Q: What does r2SCAN+rVV10 give for P-6m2 NbN(10-10) grown on F-43m ZnSe(110) (remark: this method failed a lab check: work of separation)?
A: The ideal work of separation (W_sep) is 0.35 J/m^2.

Task: estimate the r2SCAN+rVV10 result for P6_3/mmc Zr2N2S(0001) grown on F-43m LiZnN(110).
Answer: ideal work of separation (W_sep) 1.47 J/m^2, minimum interfacial distance 1.94 Å and interfacial dipole shift 1.94 eV

Task: estimate the r2SCAN+rVV10 result for I4/m Nb5Se4(100) grown on Fd-3m TiW(100) [bcc (100)].
Answer: ideal work of separation (W_sep) 2.09 J/m^2, minimum interfacial distance 2.44 Å and Φ(Nb5Se4) − Φ(TiW) 0.18 eV

Q: What does r2SCAN+rVV10 give for Pm-3m FeCo(110) grown on Pnma SrZrO3(001) (remark: this method failed a lab check: work of separation)?
A: The ideal work of separation (W_sep) is 1.55 J/m^2.